Computed values

hexagonal La2O3 [P-3m1], Ge on La's site next to a vacancy of O, charge 0, spin 1/2, on the O site with 4 La at a mean 2.39 Å, about Cs symmetry, nucleus: La with 6 O at 2.36 to 2.56 Å, 3.97 Å from the atom with the most spin, mean of 2 alike; HSE06 (remark: this charge is never the stable one; the isotropic part lacks core polarization); ¹³⁹La Fermi contact hyperfine coupling 29.1 MHz; ¹³⁹La dipolar hyperfine term A_dip (A∥ = A_iso + 2A_dip) 5.05 MHz